rev-vdW-DF2 on r2SCAN+rVV10 geometries gives one H2 molecule in amorphous Ta3N5 (remark: not checked against measurements; a learned potential made the glass; for the intact gas, which may also react with the glass) a solution energy at the lowest site (from the free gas, negative if bound, median over 5 cells) of 0.22 eV.
rev-vdW-DF2 on r2SCAN+rVV10 geometries predicts that one H2 molecule in a-As2Se3 (remark: not checked against measurements; a learned potential made the glass) has a solution energy at the lowest site (from the free gas, negative if bound, median over 5 cells) of -0.07 eV.
rev-vdW-DF2 on r2SCAN+rVV10 geometries predicts that one Ar atom in a-HfAl2O5 (remark: not checked against measurements; a learned potential made the glass; in some cells counted from a lower form of the glass) has a solution energy at the lowest site (from the free gas, negative if bound, median over 5 cells) of 1.65 eV.
PBE0-D3(BJ) on r2SCAN+rVV10 geometries predicts that one H2O molecule in a-Hf2Si2O5N2 (remark: not checked against measurements; a learned potential made the glass; for the intact gas, which may also react with the glass) has a solution energy at the lowest site (from the free gas, negative if bound, median over 5 cells) of -1.17 eV.